Computed values

At the BLYP level, Hf1 Si4 Ta2 W2 Zr3 (space group Pm) shows a density of states within about 0.4 eV of the Fermi energy of 0.315 states/eV per atom.

According to r2SCAN, N2 O1 Ti6 (space group P3̄1m) has a cell volume per atom of 12.3 Å3/atom.

According to PBEsol+DMFT, C1 Ge1 Mn3 (space group R3̄m) has a long-time d-shell moment in the paramagnet (maximum over sites) of 2.772 Bohr magnetons and a largest unscreened (instantaneous) d-shell local moment of 3.149 Bohr magnetons.

At the rVV10 level, a two-dimensional (2D) nanosheet of Al1 Ga1 S3 (space group Cmc2₁) (1-layer-thick film) shows a heat of formation of -0.94 eV/atom.

According to HSE06, a neutral Au-on-Nb antisite defect (AuNb) (site 3 of 6) in Au3 Nb13 (space group Pmmm) (32-atom host supercell, Nb-rich regime) (remark: doubtful: it includes the strain energy of another functional's geometry) has a defect formation enthalpy ΔHf of 0.76 eV.

According to LDA, the (001) surface of Ir2 Ni1 O6 (space group P4₂/mnm) (13.9 Å thick layer) has a magnetic moment of 0.22 μB per atom.

At the PBEsol level, Br1 Cl4 Cs2 O1 W1 (space group I4mm) shows a cell volume per atom of 29.5 Å3/atom.

At the AM05 level, eta-carbide-type Ti₄Cu₂O shows a density of states within about 0.4 eV of the Fermi energy of 0.970 states/eV per atom, a spin polarization near EF of -2.25 % and a maximum local spin moment of 0.115 Bohr magnetons.